Calculated properties

An O atom (bonded to 1 In, 2 Ga and 1 Zn; 3.53 Å from the defect) at interstitial H (charge -1; as a hydroxyl; nearest metals Ga at 2.4 Å, Ga at 2.5 Å, Zn at 2.5 Å, Ga at 2.8 Å and In at 2.8 Å) in amorphous InGaZnO4 (cooled at 3 K/ps) was studied in HSE06 on r2SCAN geometries (remark: such values missed their lab check; a learned potential made the glass; the structure isn't a minimum in HSE06; metals trap two of the electrons, and in HSE06 such forms are almost never as stable as charge +1; includes a lasting rearrangement of the glass), where its nuclear quadrupole coupling constant C_Q of ¹⁷O equals -4.35 MHz.